{"compound": "zinc-blende GaSb", "space_group": "F-43m", "system": "In on Ga's site, neutral", "method": "DFT (r2SCAN)", "In-Sb bond length (4 nearest Sb atoms) [angstrom]": 2.79, "In–Sb stretching force constant for the 4 nearest Sb neighbors [eV/Å²]": 5.5}